DFT results

| Formula | Space group | System | Functional | Remark | Maximum spin magnetic moment on a single atom [μ_B] |
|---|---|---|---|---|---|
| BiGdS3 | Cm | - | LC-ωPBE | - | 6.819 |
| germanium(IV) nitride | P31c | substitutional beryllium on the germanium site (site 2 of 2), sublattice concentration 1/12 | DFT-r2SCAN | doubtful | 0.547 |
| Mg5NiO6 | C2/m | - | r²SCAN+rVV10 | - | 1.643 |
| CoO8Cl2 | R-3 | - | DFT-r2SCAN | - | 2.711 |